DFT results

compound  space group  system  functional  result
tantalum molybdenum nitride (TaMoN₂)  P-6m2  at a pressure of 4 GPa  BLYP  average volume per atom 11 A^3/atom
Pt4Zn3Sn3  P2/m  -  PET-OMAD-S (machine-learned potential)  ΔEf -0.4 eV per atom